{"formula": "AlB2-type chromium diboride", "sg": "P6/mmm", "case": "substitutional Be on the Cr site (Be_Cr), 1 out of 8", "xc": "PBEsol+DMFT", "largest lasting moment of a d shell in the paramagnet [μB]": 1.096, "largest instantaneous moment of a d shell [μB]": 2.158}
{"formula": "TiTaWAl", "sg": "P4mm", "case": "(110) surface, 4.6 Å film", "xc": "PBEsol+DMFT", "largest lasting moment of a d shell in the paramagnet [μB]": 0.181, "largest instantaneous moment of a d shell [μB]": 1.608, "mass enhancement of the quasiparticles": 1.061}
{"formula": "beta-manganese(IV) oxide", "case": "neutral O vacancy (V_O), supercell of 24 atoms", "xc": "PBEsol+DMFT", "largest lasting moment of a d shell in the paramagnet [μB]": 3.668, "largest instantaneous moment of a d shell [μB]": 3.794}
{"formula": "CoHfAs(001) slab", "sg": "Pnma", "case": "10.7 Å thick film", "xc": "PBEsol+DMFT", "largest lasting moment of a d shell in the paramagnet [μB]": 0.300, "largest instantaneous moment of a d shell [μB]": 1.456, "mass enhancement of the quasiparticles": 1.297}